Calculated properties

According to SevenNet-0 (machine-learned potential), LiGaSSe in I2₁2₁2₁, orthorhombic (remark: without LO-TO splitting) has an ω_max(Γ) of 296 cm^-1.

According to DFT (r2SCAN), CdZn8 in I4/mmm (remark: without LO-TO splitting) has an ω_max(Γ) of 166 cm^-1.

At the CHGNet 0.3.0 (machine-learned potential) level, IrN₂ in P2₁/c, monoclinic (+1.2% equibiaxial strain in (010)) (remark: doubtful; without LO-TO splitting) shows an ω_max(Γ) of 812 cm^-1.

At the DFT (PBEsol) level, BaSnZnSb₂ in Cmc2₁, orthorhombic (at 3 GPa) (remark: without LO-TO splitting) shows an ω_max(Γ) of 173 cm^-1.

At the PET-OMat-S+D3(BJ) (machine-learned potential) level, Sc3GaN4 in I4/mmm (at 10 GPa) (remark: without LO-TO splitting) shows an ω_max(Γ) of 607 cm^-1.

According to HISS, Zn₃Al in P-6m2, hexagonal (remark: without LO-TO splitting) has an ω_max(Γ) of 176 cm^-1.

According to r2SCAN+rVV10, In₂TiCl₆ in C2/m, monoclinic (remark: without LO-TO splitting) has an ω_max(Γ) of 338 cm^-1.

At the DFT (PBEsol) level, PdNi₂AgCu₂ in Cmmm, orthorhombic (remark: without LO-TO splitting) shows an ω_max(Γ) of 302 cm^-1.

According to PET-OMAD-S (machine-learned potential), HfNbC in R3m, rhombohedral (remark: without LO-TO splitting) has an ω_max(Γ) of 598 cm^-1.

At the DFT (r2SCAN) level, CsNa₂RhCl₆ in R-3, rhombohedral (remark: without LO-TO splitting) shows an ω_max(Γ) of 310 cm^-1.

According to DFT (r2SCAN), AgBSe₂ in Cc, monoclinic (at 2 GPa) (remark: without LO-TO splitting) has an ω_max(Γ) of 820 cm^-1.

At the DFT (r2SCAN) level, La₃Se₂SF₃ in R32, rhombohedral (remark: without LO-TO splitting) shows an ω_max(Γ) of 337 cm^-1.

At the PET-MAD-S 1.6 (machine-learned potential) level, Sr₆Ca₂N₄Se in R3m, rhombohedral (+1.6% equibiaxial strain in (0001), other strain components zero) (remark: without LO-TO splitting) shows an ω_max(Γ) of 413 cm^-1.

At the DFT (r2SCAN) level, Zn₂PN₃ in Cmc2₁, orthorhombic (+2% equibiaxial strain in (010), other strain components zero) (remark: without LO-TO splitting) shows an ω_max(Γ) of 952 cm^-1.

According to DFT (PBEsol), V₂Pd₈NiRu in C2/m, monoclinic (remark: without LO-TO splitting) has an ω_max(Γ) of 248 cm^-1.

At the MACE-MPA-0 (machine-learned potential) level, Ca₂LaFeO₆ in Fm-3m, cubic (remark: not the ground state; without LO-TO splitting) shows an ω_max(Γ) of 649 cm^-1.

According to DFT (PBEsol), ScAg₂Zn in Fm-3m, cubic (remark: without LO-TO splitting) has an ω_max(Γ) of 226 cm^-1.

At the DFT (PBEsol) level, Cs₂Na₂SIBr in I4mm, tetragonal (remark: without LO-TO splitting) shows an ω_max(Γ) of 313 cm^-1.

At the DFT (r2SCAN) level, rhombohedral perovskite LaGaO₃ (at 5 GPa) (remark: without LO-TO splitting) shows an ω_max(Γ) of 751 cm^-1.

According to GFN1-xTB (tight binding), rhombohedral graphite (C) in R-3m, rhombohedral (at 4.5 GPa) (remark: doubtful: the k-mesh, or the interpolation on it, may be too coarse; without LO-TO splitting) has an ω_max(Γ) of 1506 cm^-1. In the lab, C (diamond, Fd-3m) at ambient pressure shows a highest zone-centre phonon of 1332 cm⁻¹ (single crystal, T2g, Raman).

According to PET-OMat-S (machine-learned potential), NbPt₄ in I4/m, tetragonal (remark: without LO-TO splitting) has an ω_max(Γ) of 172 cm^-1.

At the hybrid DFT (HSE06) level, Ba2GaTaO6 in Fm-3m (remark: without LO-TO splitting) shows an ω_max(Γ) of 807 cm^-1.

At the DFT (PBEsol) level, NaBa₄CuC₂O₁₀ in I-42m, tetragonal (at 3 GPa) (remark: without LO-TO splitting) shows an ω_max(Γ) of 1444 cm^-1.

According to hybrid DFT (HSE06), IrAl₅ in Pmmm, orthorhombic (+2.4% equibiaxial strain in (010), other strain components zero) (remark: without LO-TO splitting) has an ω_max(Γ) of 390 cm^-1.